Simulation summary

## C30H36S4 (P-1)
r²SCAN with spin–orbit coupling results
electronic band gap at the r2SCAN+SOC level: 1.67 eV

## Cs$_2$PtTeO$_6$ (No. 164)
r²SCAN with spin–orbit coupling results
electronic band gap at the r2SCAN+SOC level: 3.02 eV

## IrSbS (No. 29)
r²SCAN with spin–orbit coupling results
electronic band gap at the r2SCAN+SOC level: 1.26 eV

## KLiSeCl$_6$ (No. 149)
r²SCAN with spin–orbit coupling results
electronic band gap at the r2SCAN+SOC level: 3.08 eV

## glaserite-type K$_3$LuV$_2$O$_8$
r²SCAN with spin–orbit coupling results
electronic band gap at the r2SCAN+SOC level: 3.78 eV

## Ba$_2$Ag$_2$ThSe$_5$ (No. 12)
r²SCAN with spin–orbit coupling results
electronic band gap at the r2SCAN+SOC level: 1.29 eV

## Ga$_3$AlN$_4$ (No. 215)
r²SCAN with spin–orbit coupling results
electronic band gap at the r2SCAN+SOC level: 2.81 eV
measured: Al0.25Ga0.75N (alloy): optical gap 4.2 eV (film, nanostructure, 10 K, approximate absorption edge, waveguide layer in GaN quantum dot heterostructure, photoluminescence excitation)

## C10H8Br2N2Pd (C2/c)
r²SCAN with spin–orbit coupling results
electronic band gap at the r2SCAN+SOC level: 2.13 eV